First-principles data

- rhombohedral Y₃RhAl₅ in R-3m, #166: DFT-r2SCAN E_f -0.70 eV atom⁻¹
- tetragonal Ni₂GaOF₅ in I4₁md, #109: r2SCAN+U max. atomic moment 1.75 μ_B, magnetization 0.00 T, energy of the lowest non-ferromagnetic order relative to the ferromagnetic state -13 meV per magnetic atom
- monoclinic Hf₃TeSe₂S₃ in Cm, #8, start: r²SCAN: G0W0 from r2SCAN minimum direct gap from r²SCAN-based G₀W₀ 2.15 eV, difference between the direct and fundamental band gaps (G0W0 from r2SCAN) 0.54 eV
- hexagonal NaHgSb in P6₃/mmc, #194: HSEsol volumetric mass density 6.72 g/cc, energy relative to competing phases 52 meV per atom
- cubic PdBeAs in F-43m, #216: DFT-r2SCAN volumetric mass density 6.87 g/cc, atomization energy per atom 3.75 eV atom⁻¹, total DOS at the Fermi energy 0.39 per eV per atom
- FeCrI2F2 in I4122: r2SCAN+U E_f -1.51 eV atom⁻¹
- RhAuCd2H2 in P4/mmm: DFT-r2SCAN E_f -0.12 eV atom⁻¹
- tetragonal Be₂MnF₆ in I4/mmm, #139: r2SCAN+U (remark: the magnetic order is undecided) net magnetization 0.00 μ_B/atom
- tetragonal KBa₂GdTe₄ in I4/mmm, #139: r2SCAN+rVV10 net magnetization 0.00 μ_B/atom
- trigonal RbAu₃Se₂ in P-3m1, #164: DFT-PBEsol calculated direct gap Eg^dir 1.57 eV
- L10 MnAl: DFT-r2SCAN elastic shear modulus 83 GPa, elastic modulus 193 GPa
- orthorhombic PaUO₅ in Pmma, #51: DFT-r2SCAN E_f -3.67 eV atom⁻¹
- rhombohedral NaDySe₂ in R-3m, #166: r2SCAN+rVV10 volumetric mass density 5.70 g/cc, energy relative to competing phases -156 meV per atom
- Os2VAl in P4/mmm: DFT-r2SCAN average volume per atom 13.5 A^3/atom
- BaRu4B4 in P42/n: DFT-PBE calculated band gap 0.00 eV
- Cs2InAlH6 in Fm-3m: DFT-r2SCAN net magnetization 0.00 μ_B/atom
- HfAuIn in F-43m: DFT-PBE calculated direct gap Eg^dir 0.74 eV
- tetragonal LaMnSiSb in I4/mmm, #139: DFT-r2SCAN E_f -0.69 eV atom⁻¹
- tetragonal NbCuSiH in P4/nmm, #129: DFT-r2SCAN average volume per atom 11.1 A^3/atom
- triclinic Lu₂Pt₃Si in P-1, #2: DFT-r2SCAN net magnetization 0.00 μ_B/atom
- Co4O(PO4)2Cl in Cc: r2SCAN+U E_f -1.82 eV atom⁻¹
- tetragonal SrCu₂O₂ in I4₁/amd, #141: r2SCAN+rVV10 E_f -1.55 eV atom⁻¹
- tetragonal MgZrF₆ in P4₂/m, #84: DFT-r2SCAN E_f -3.94 eV atom⁻¹
- orthorhombic MnPtSi in Pnma, #62: DFT-PBE average volume per atom 14.2 A^3/atom